DFT results

1. bare CoSi2(111), ending in a Si-Co-Si trilayer, Ru atom (in O3Ru; bonded to 3 O, and to Si and 2 Co of the surface) of reacted RuO4 (split into O3Ru (on Co and Si) and O (on Co and Si)), coverage 0.91 per nm²: PBEsol ΔSCF on r2SCAN+rVV10 geometries (remark: not checked against measurements; other products may be lower; less sure for a transition metal in a compound) XPS chemical shift of Ru 3d5/2 vs. Ru bonded to 4 O in RuO₄(g) (adsorbate-free surface work function added) -9.73 eV